Computed values

Crystal  Space group  System  Theory  Remark  Result
alpha-quartz SiO2  -  defect pair of germanium replacing silicon and magnesium replacing silicon, charge -1, spin 1/2, about C1 symmetry, nucleus: Mg with 4 O at 1.83 to 1.97 Å, part of the defect, 1.97 Å from the atom with the most spin  r²SCAN on HSE06 geometries  HSE06, which gave the structure, may spread the hole too far  ²⁵Mg quadrupolar coupling constant C_Q 16.9 MHz; integrated spin magnetization in the atom's Voronoi volume -0.009 electrons
polar orthorhombic (Pca21) Hf0.75Zr0.25O2 with Ba on 3.12% of the cation sites and compensating vacancies on 1.56% of the O sites  -  stress-free, one quasi-random Hf23Zr8BaO63 cell, lowest unconstrained path found for polarization reversal in 32 formula units  r²SCAN+rVV10  -  transition-state cell volume normalised by the number of cation sites 33.37 Å^3; theoretical VBM–CBM gap (at the transition state) 4.51 eV
the aqueous conversion of [Ni(NH3)3(OH)(H2O)2]⁺ (octahedral, triplet) to [Ni(NH3)3(OH)]⁺ (square planar, singlet)  -  balanced by liquid water  ωB97M-V/SMD//B3LYP-D4 with 12 explicit outer waters and a learned potential's vibrations  not checked against measurements; unsure by about 10 kJ/mol  standard ΔG at 25 °C 56.0 kJ/mol
amorphous mixed oxide of indium, gallium and zinc in the atomic proportions 4:1:1  -  O atom (bonded to 1 In and 2 Ga; to 1 In and 3 Ga without the defect; 3.85 Å from the defect) at interstitial H (charge -1; as a hydroxyl; nearest metals In at 2.6 Å, In at 2.6 Å, In at 2.7 Å, Ga at 3.1 Å and In at 3.1 Å)  r2SCAN  such values missed their lab check; a learned potential made the glass; metals trap two of the electrons, and in HSE06 such forms are almost never as stable as charge +1; includes a lasting rearrangement of the glass  ¹⁷O NMR quadrupolar coupling parameter C_Q 5.19 MHz; η (EFG) 0.85
hydroxylated wurtzite ZnO(0001) surface with 5.6 OH per nm² in bridge sites  -  surface Zn atom (bonded to 3 O, and to O of the adsorbate; 1.2 Å below the adsorbate-free surface's top heavy atom) beside reacted H2O2 (split into HO2 (on Zn) and H (on O)), coverage 0.92 per nm²  HSE06 ΔSCF on r²SCAN+rVV10 geometries  the slab has an unscreened polarization field; the slab's own field lowers the top's lines by roughly 0.2 eV against the substrate's; its calibration, in a metal, may not carry over; other products may be lower  binding energy E_b of the zinc 2p3/2 level with respect to the vacuum level of the surface without adsorbates (calibrated to one measured line) 1024.23 eV
amorphous InZnO_x (In/Zn = 1/5)  -  Zn atom (bonded to 4 O; 3.24 Å from the defect) at an O vacancy holding one H (charge +1; as H on metal; the missing O was bonded to 2 In and 2 Zn; nearest metals Zn at 1.9 Å, In at 2.2 Å, In at 2.4 Å, Zn at 2.7 Å and Zn at 3.6 Å)  r2SCAN  not checked against measurements; a learned potential made the glass; without the cell's charged background, about 0.2 eV higher per unit of positive charge; with the core hole its sign may differ  Zn 1s binding energy shift without final-state effects, relative to the Zn average in the defect-free film 0.21 eV; Zn 1s binding energy shift without final-state effects, relative to the same atom in the absence of the defect -0.02 eV
interstitial H near the interface of SiO2 on the polar faces of Al0.25Ga0.75N  -  2.4 Å into the amorphous SiO2 from interface 2, the N face, (000-1), of Al0.25Ga0.75N against SiO2, bonded to 1 O at charge +1, bonded to 1 Ga at charge -1  HSE06  one site in one model; its depth differs with its charge; this method missed its lab check; includes rebonding  mass-weighted displacement ΔQ between charge states +1 and -1 11.3 amu^½ Å
trigonal YOF  -  nitrogen replacing oxygen  r²SCAN with HSE06 band edges  this method missed its lab check on levels  0–0 transition energy for electron capture starting from charge state 0 4.14 eV; lattice reorganization energy λ (e⁻ capture, initial q = 0) 1.23 eV; mean phonon energy ħω for electron capture at q = 0 49 meV; lower limit on the Huang–Rhys factor for electron capture by a center of charge 0 25.0; classical electron capture barrier for charge state 0 1.72 eV; emission FWHM at 300 K for electron capture in charge state 0 0.67 eV
a single S adatom on monolayer WS2  -  -  r²SCAN+rVV10  not checked against measurements  adsorption energy referenced to the isolated gas-phase atom (negative if bound) -1.864 eV
amorphous Ga-Zn oxide (Ga:Zn = 5:1)  -  O atom (bonded to 3 Ga at 1.80 to 2.05 Å), defect-free, quenched sample 3  HSE06 on r²SCAN geometries  such values missed their lab check; a learned potential made the glass  ¹⁷O NMR quadrupolar coupling parameter C_Q 4.83 MHz
MgO  Fm-3m  vanadium (V, which isn't a vacancy) on Mg's site, charge +1, spin 1, about D4h symmetry, nucleus: O with 1 V at 2.02 Å and 5 Mg at 2.13 to 2.21 Å, 2.02 Å from the atom with the most spin, mean of 4 alike  HSE06  -  isotropic part of the ¹⁷O hyperfine tensor 1.45 MHz; axial component of the ¹⁷O hyperfine tensor, (A∥ − A_iso)/2 -2.33 MHz; integrated spin magnetization in the atom's Voronoi volume 0.015 electrons; p contribution to the site's PAW-sphere spin magnetisation -0.001 electrons
O on N's site with added H near the interface of Al2O3 on GaN(0001)  -  4.1 Å into the GaN from interface 1, the Ga face, (0001), of GaN against Al2O3  HSE06  one site in one model; one charge is only metastable; the passivant doesn't stay bonded at the defect; its depth differs with its charge; this method missed its lab check  ε(+2/+1) − E_VBM, GaN 3.93 eV
Cu  Fm-3m  Co-Co pair (Co on Cu's site), 108-site supercell  PBEsol on rescaled r²SCAN geometries  the same calculation in r2SCAN missed its lab check on indium's pairs in Cu and Ag  binding energy of the lowest-energy configuration found (positive = attractive) 0.179 eV
NH-terminated TiN(111) (1 ML of NH on the sites of the next N layer)  -  surface N atom (bonded to 3 Ti, and to Al of the adsorbate; level with the adsorbate-free surface's top heavy atom) beside the adsorbed product of the step N-H* + AlMe2(OiPr) → N-AlMe(OiPr)* + CH4, coverage 1.08 per nm²  r²SCAN on r²SCAN+rVV10 geometries  an idealized termination; the product may have lower forms  ground-state partial charge on N from Bader analysis -1.73 e; q_Bader(N) with the core hole (hole charge included) -1.46 e
monoclinic Ga2O3  -  defect pair of zirconium replacing gallium and a hydrogen interstitial, charge 0, at a 6-fold site of Ga, Cs symmetry, local vibrational mode: the highest of 3  RPBE at r²SCAN's lattice  -  harmonic wavenumber for a supercell of 80 lattice sites with single-k-point sampling 1513 1/cm
third intermediate in the aqueous cleavage of the Zn-O bond of Zn(OH)(H2O)2-OZn(OH)(H2O)2 (a cluster model of an oxide of In, Ga, Zn or Sn, such as IGZO or ITO) by two HF  -  3 further explicit waters, etchant at 1 mol/L, its parts already together, a path on which the metal first binds the new group; at this point: with the bond whole and a new group other than water on the metal  ωB97M-V/SMD//B3LYP-D4  -  Zn–O(leaving group) Wiberg bond index 0.08; IAO partial charge of the central Zn 1.57 e; IAO charge q(O) of the leaving atom -0.81 e
diamond cubic Si  Fd-3m  defect pair of gold at a substitutional site and antimony at a substitutional site, charge +1, spin 1/2, about Cs symmetry, nucleus: Si with 3 Si at 2.31 to 2.40 Å and 1 Au at 2.41 Å, 4.02 Å from the atom with the most spin, mean of 2 alike  HSE06  the ground state is unsure; the isotropic part lacks core polarization  isotropic part of the ²⁹Si hyperfine tensor -10.5 MHz; anisotropic ²⁹Si hyperfine constant b (A∥ = a + 2b) -6.65 MHz
clean β-Si3N4(0001) surface  -  C atom (bonded to O and Co, and to N of the surface; one of 2 alike) of intact adsorbed dicobalt hexacarbonyl tert-butylacetylene, coverage 0.67 per nm²  r²SCAN on r²SCAN+rVV10 geometries  the surface is metastable, as it has a lower form; partly dissociated, with a bond stretched by over 18%; at best metastable, as a reacted form is lower; a bond of the surface opens; less sure, as electrons probably drifted into a level that the hole pulls down  q_Bader(C) with the core hole (hole charge included) 0.17 e; adsorbate Bader electron gain in the core-hole state (overstates charge transfer) 1.19
C_O point defect close to the interface of amorphous HfO2 on amorphous In3GaZn2O8  -  2.5 Å into the amorphous In3GaZn2O8 from interface 1  TASK  one site in one model; a metastable level in HSE06; the glass itself may hold the carrier; includes a wider rearrangement of the stack; the same calculation in HSE06 missed its lab check  (0/-1) charge transition level above the a-In3GaZn2O8 VBM 0.93 eV
rutile SnO2(110) hydroxylated to 4.7 terminal OH and 4.7 bridging OH per nm²  -  surface O atom (bonded to 2 Sn, and to Ga of the adsorbate; 0.7 Å below the adsorbate-free surface's top heavy atom) beside the adsorbed product of the step O-GaEt2* + H2O → O-GaEt(OH)* + C2H6 (earlier: GaEt3 binds at O-H and loses Et as C2H6), coverage 0.78 per nm²  r²SCAN+rVV10  the product may have lower forms  length of the O–Sn bond 2.06 Å; d(O–Ga_ads) 1.91 Å
second intermediate in the aqueous cleavage of the Si-O bond of Si(OSiH3)(OH)F-OSiH3 (a cluster model of SiO2) by H3PO4 with H3O⁺  -  3 further explicit waters, etchant at 1 mol/L, its parts already together, associative path; at this point: adduct  ωB97M-V/SMD//B3LYP-D4  -  Si–O(leaving group) Wiberg bond index 0.33; IAO partial charge of the central Si 1.94 e; IAO charge q(O) of the leaving atom -0.83 e
the gas-phase ion-pair formation e⁻ + PH(NMe2) → PH⁻ + NMe2⁺ (rearranged) + e⁻  -  -  B2GP-PLYP-D3(BJ)//ωB97X-D3(BJ)  not checked against measurements  thermochemical threshold at 0 K 7.74 eV
amorphous Ga-Zn oxide (Ga:Zn = 1:2)  -  O atom (bonded to 2 Ga and 1 Zn at 1.84 to 1.98 Å), defect-free, quenched sample 5  HSE06 on r²SCAN geometries  such values missed their lab check; a learned potential made the glass  ¹⁷O NMR quadrupolar coupling parameter C_Q 5.36 MHz
gaseous Sn(hmds)(OH)⁺  -  doublet, cation of: (bis(trimethylsilyl)amido)(hydroxo)tin  ωB97X-D3(BJ)  -  Hirshfeld charge of the tin atom 0.62 e; Hirshfeld charge on the hexamethyldisilazide ligand 0.57 e; net Hirshfeld charge of the hydroxide ligand -0.18 e; spin population (Hirshfeld) of the tin atom 0.02; Hirshfeld spin population on the bis(trimethylsilyl)amido ligand 0.96; Hirshfeld spin population on the hydroxo ligand 0.02